DFT results

Compound	Symmetry	Case	Theory	Result
Pt2PbS3Se3	Cm, No. 8	-	rev-vdW-DF2	ρ_calc 7.715 g/cm³; ⟨d_NN⟩ 2.462 angstrom; unit cell dimension a 11.53 angstrom; lattice parameter b 3.777 angstrom; lattice constant c 9.551 angstrom; angle between the a and c axes of the conventional cell 105.7 degrees
ZrHf7C2N2	Pmm2, No. 25	-	DFT (r2SCAN)	ρ_calc 12.16 g/cm³; ⟨d_NN⟩ 2.245 angstrom; unit cell dimension a 3.301 angstrom; lattice parameter b 7.578 angstrom; lattice constant c 7.606 angstrom; Zr-site bond length averaged over the 3 nearest neighbours 2.284 angstrom
V2Hf2C3N	R-3m, No. 166	-	DFT (r2SCAN)	ρ_calc 10.04 g/cm³; ⟨d_NN⟩ 2.170 angstrom; unit cell dimension a 3.140 angstrom; lattice constant c 29.58 angstrom; Hf-site bond length averaged over the 6 nearest neighbours 2.244 angstrom
VZr2Hf3N6	P3m1, No. 156	-	DFT (r2SCAN)	ρ_calc 10.46 g/cm³; ⟨d_NN⟩ 2.233 angstrom; unit cell dimension a 3.105 angstrom; lattice constant c 16.22 angstrom; V-site bond length averaged over the 6 nearest neighbours 2.175 angstrom
ReNbTa2Se8	Pmm2, No. 25	-	r2SCAN+rVV10	ρ_calc 8.107 g/cm³; ⟨d_NN⟩ 2.558 angstrom; unit cell dimension a 3.395 angstrom; lattice parameter b 13.02 angstrom; lattice constant c 5.897 angstrom; Re-site bond length averaged over the 6 nearest neighbours 2.537 angstrom
ScAuGa	P-62m	-	DFT (r2SCAN)	ρ_calc 9.480 g/cm³; ⟨d_NN⟩ 2.737 angstrom; unit cell dimension a 7.314 angstrom; lattice constant c 3.534 angstrom; Ga-site bond length averaged over the 10 nearest neighbours 2.915 angstrom
InZnY2	Amm2, No. 38	-	DFT (r2SCAN)	ρ_calc 5.785 g/cm³; ⟨d_NN⟩ 2.983 angstrom; unit cell dimension a 4.526 angstrom; lattice parameter b 3.918 angstrom; lattice constant c 11.59 angstrom; shortest interatomic distance involving In 2.853 angstrom
L21 GaMnCo2	-	(001) in-plane biaxial strain of +1.2%	DFT-PBEsol	ρ_calc 8.922 g/cm³; ⟨d_NN⟩ 2.448 angstrom; smallest first-neighbour distance of manganese 2.448 angstrom; maximum first-shell Mn–neighbour separation r_max 2.448 angstrom; (001) out-of-plane strain -1.540 %
HfGe	Immm, No. 71	-	DFT (r2SCAN)	ρ_calc 10.99 g/cm³; ⟨d_NN⟩ 2.687 angstrom; unit cell dimension a 3.170 angstrom; lattice parameter b 5.675 angstrom; lattice constant c 8.436 angstrom; Hf-site bond length averaged over the 6 nearest neighbours 2.808 angstrom
Sn4LiNiLa2	Amm2, No. 38	-	DFT (r2SCAN)	ρ_calc 6.968 g/cm³; ⟨d_NN⟩ 2.754 angstrom; unit cell dimension a 4.541 angstrom; lattice parameter b 4.534 angstrom; lattice constant c 18.94 angstrom; avg. 1NN shell distance (Sn site) 2.686 angstrom
Ag5Ni2RuTi2	P4/mmm, No. 123	-	DFT (r2SCAN)	ρ_calc 9.194 g/cm³; ⟨d_NN⟩ 2.712 angstrom; unit cell dimension a 2.780 angstrom; lattice constant c 19.95 angstrom; avg. 1NN shell distance (Ag site) 2.879 angstrom
AuCeOS	Cmme, No. 67	-	DFT-PBEsol	ρ_calc 9.129 g/cm³; ⟨d_NN⟩ 2.370 angstrom; unit cell dimension a 5.529 angstrom; lattice parameter b 5.616 angstrom; lattice constant c 9.025 angstrom; Ce-site bond length averaged over the 4 nearest neighbours 2.325 angstrom